Task: estimate the optPBE-vdW result for tetragonal LiBSiO4 (space group I-4).
Answer: calculated minimum direct band gap 7.046 eV

Q: What does DFT-r2SCAN give for tetragonal Ca8Zn3Ag (space group P422)?
A: The lowest optical-branch frequency at the BZ center (negative for an imaginary mode) is -37.65 cm-1.

Q: What does DFT-PBEsol give for orthorhombic KNa3C4N4 (space group Fmm2)?
A: The hole effective mass (harmonic mean over directions) is 3.925 m_e and the highest phonon frequency at q = 0 for the cell used in the calculation is 2103 cm-1.

Task: estimate the HISS result for δ-Al3Ni2 (remark: without LO-TO splitting).
Answer: ω_max(Γ) 383 cm-1